Computed values

* Ba2ZnO2Cl2 (Cmce): HSE06 hybrid DFT theoretical least direct gap 4.50 eV, theoretical band gap with spin-orbit coupling 4.49 eV
* Sr3SnTe4 (R3m): r2SCAN+rVV10 bulk modulus 32 GPa
* RhTi3Se6 (P-31m): r2SCAN meta-GGA net moment 0.00 μB/atom
* AlSiTe3 (P-31m): r2SCAN+rVV10 bulk modulus 30 GPa
* PrIrH6 (R-3m): r2SCAN meta-GGA bulk modulus 78 GPa
* GdSi23O47F (P1): HSE06 hybrid DFT theoretical band gap 6.83 eV
* chair graphane (CH), (0001) facet: r2SCAN meta-GGA surface energy 0.03 J/m2
* TlV3S6 (Cm), (201) facet: r2SCAN meta-GGA surface energy 0.23 J/m2
* galena (PbS) (Fm-3m): HSE06 hybrid DFT theoretical band gap 0.81 eV; vs measured: band gap 0.4 eV (galena)
* Cs2AuGa7 (R-3m): r2SCAN+rVV10 theoretical band gap 0.00 eV
* TaAu2 (I4/mmm), (211) facet: r2SCAN meta-GGA surface energy 1.35 J/m2
* CaSn2Ge(SO4)6 (R3): r2SCANh theoretical band gap 4.20 eV
* TiAgAu (Pnma): r2SCAN meta-GGA density 11.58 g/cm³, energy above competing phases 62 meV/atom, cohesive energy 3.92 eV/atom, states at Fermi level 0.35 per eV per atom
* CaCN2 (R-3m): r2SCAN+U, at the ground state's structure estimated depth of Ce³⁺'s 5d level below the conduction band 1.05 eV
* Ca4Ni4MnO3(PO4)(P2O7)3 (P1): r2SCAN+U (remark: the magnetic order is undecided) largest atomic moment 1.75 μB, magnetisation 0.05 T, lead of parallel spins over the best other order -22.7 meV per magnetic atom
* Ba2LaAlO5 (Pbcm): r2SCAN+U, at the ground state's structure estimated depth of Ce³⁺'s 5d level below the conduction band 0.57 eV